Simulation summary

| Compound | Symmetry | Case | Method | Remark | Change in cell volume induced by one extra aluminum atom [Å³] |
|---|---|---|---|---|---|
| CoNi₇Si₈ | P1̄, triclinic | interstitial Al atom (Alᵢ) | r2SCAN | with one Ni atom pushed out of its site | 18.6 |